| Formula | Symmetry | Method | Bulk elastic modulus [GPa] |
|---|---|---|---|
| ScPd2In7 | I4/mmm, tetragonal | DFT-PBEsol | 80 |
| HfZrTiNi | I4/mmm, tetragonal | PET-OMat-S (machine-learned potential) | 116 |
| MgIn2Se2Te2 | C2, monoclinic | PBE0-1/3 | 27 |
| NbMoAl2 | P4mm, tetragonal | HISS | 165 |
| Y2TiMnGa2B | Cm, monoclinic | MACE-MPA-0 (machine-learned potential) | 59 |
| CuAg3Al3 | R3 | DFT-r2SCAN | 108 |
| Ta4AlB10 | P6/mmm, hexagonal | DFT-HSE06 | 280 |
| Ta3Ni4 | I4/mmm, tetragonal | DFT-PBEsol | 233 |
| Ag7Cu3 | P4/mmm | EAM (force field) | 113 |
| NiPt2Ag5 | Cmmm | EAM (force field) | 142 |
| Sr3GaO | Pm-3m, cubic | DFT-HSE06 | 42 |
| TlCdSbBr6 | P312, trigonal | DFT-PBEsol | 16 |
| Zr3Ti4As4 | Immm, orthorhombic | DFT-PBEsol | 144 |
| B20 PtAl | - | DFT-PBEsol | 203 |
| Ca2LaRh | Cmcm, orthorhombic | DFT-PBEsol | 30 |
| Mn4CuAl5 | P4/mmm | DFT-r2SCAN | 112 |
| CdZnPb2As4 | I-4, tetragonal | PET-MAD-S 1.6 (machine-learned potential) | 52 |
| CoCu2 | P-6m2, hexagonal | EAM (force field) | 139 |
| CuZnAs | P6_3mc, hexagonal | PET-OMat-S (machine-learned potential) | 69 |
| Ti4Nb2CN5 | C2/m, monoclinic | PET-OMAD-S (machine-learned potential) | 260 |
| ScTl5S4 | C2/m, monoclinic | rVV10 | 28 |
| BaRh2In | R-3m, rhombohedral | DFT-PBEsol | 68 |
| Zr3Ni4Si4 | Immm, orthorhombic | PET-OMat-S (machine-learned potential) | 166 |
| InSbSeTe2 | R-3m, rhombohedral | SevenNet-l3i5+D3(BJ) (machine-learned potential) | 39 |